ZnF2(110)–Au(001) interface by r2SCAN+rVV10 => spacing 2.09 Å
interface between crystalline W3Tc and a-HfO2, with 2 interfacial O atoms per nm² by r2SCAN (remark: a learned potential made the glass; this method failed its lab check) => effective work function 4.062 eV
hexagonal BN(0001) on an Y6WO12(10-11) substrate by r2SCAN+rVV10 => work of separation 0.76 J/m², shortest distance across 1.52 Å, interface dipole 0.85 eV
LaOBr(001)–Ag(111) interface by r2SCAN+rVV10 (remark: this method failed a lab check: a work of adhesion's change between two substrates) => work of separation 0.37 J/m², work of adhesion (at most twice the metal's surface energy) 0.37 J/m², contact angle 135 degrees
hexagonal ZnS(10-10) [4H polytype] on an InGaP2(001) [zincblende (100)] substrate by r2SCAN+rVV10 => work of separation 0.66 J/m², shortest distance across 2.33 Å, interface dipole 0.49 eV
TiGa3(112) on a NiSi3P4(100) substrate by r2SCAN+rVV10 => shortest distance across 2.37 Å, interface dipole -1.08 eV
Ge(110)/AlInP2(100) [zincblende (110)] heterostructure by r2SCAN+rVV10 (remark: not checked against measurements) => valence offset (film less substrate) 1.23 eV, conduction offset (film less substrate) -0.21 eV
HfGe2(010) contact to orthorhombic SrZrO3(010) by r2SCAN+rVV10 with HSE06 band edges (remark: this method failed a lab check: a barrier's change between two metals on one substrate) => electron barrier 1.03 eV, hole barrier 4.28 eV
P in place of Si at the interface of SiO2 on 4H-SiC(0001), 1.74×10¹⁴ per cm² by r2SCAN (remark: an idealized interface; this method failed its lab check) => segregation energy (from the interior of 4H-SiC) -0.09 eV
a-Ga0.9B0.1O1.5 gate dielectric on GaN by r2SCAN with hybrid band edges (remark: a learned potential made the glass) => hole barrier 1.433 eV
Fm-3m ScN(100) on P-31m CdAs2O6(10-10) by r2SCAN+rVV10 with HSE06 band edges => valence offset (film less substrate) 4.78 eV, conduction offset (film less substrate) 1.48 eV
Zr(10-11) on a BaCl2(101) substrate by r2SCAN+rVV10 (remark: this method failed a lab check: work of separation) => work of separation 0.75 J/m²